Simulation summary

Within DD-PBE0 on HSE06 geometries, the Cd_Ge defect in diamond-cubic germanium (at the measured lattice, charge 0, spin 1, about C3v symmetry, nucleus: Ge with 4 Ge at 2.45 to 2.46 Å, 3.94 Å from the atom with the most spin, mean of 6 alike) (remark: probably depends on the cell's size; sensitive to the k-mesh; the isotropic part lacks core polarization) is found to have an isotropic ⁷³Ge hyperfine coupling a of -1.12 MHz and an axial ⁷³Ge hyperfine coupling b (A∥ = a + 2b) of -0.92 MHz.